Calculated properties

AuRhO2 in P63/mmc, (10-10) surface, 13.3 Å film
functional: r2SCAN
computed energy gap: 0.18 eV

Y₂NiGa in P4/mmm
functional: r2SCAN
electronic DOS in a window of about ±0.4 eV centered on the Fermi energy: 0.585 states/eV per atom

UCuSb₂ in P4/nmm, (1 0 0) face, 6.4 Å thick film
functional: LDA
electronic DOS in a window of about ±0.2 eV centered on the Fermi energy: 2.643 states/eV per atom
spin polarization near E_F: 86.44 %
highest spin magnetic moment among all atomic sites: 2.135 μ_B

SnGeSi₄ in Pm, B_{Si} defect (site 4 of 8), 1-in-16 replacement
functional: r2SCAN
unit cell dimension a: 6.798 Å
unit-cell edge length b: 3.921 Å
unit-cell edge length c: 9.851 Å
average distance from the dopant site to its 4 nearest neighbors: 2.201 Å
volume change per atom: -3.908 %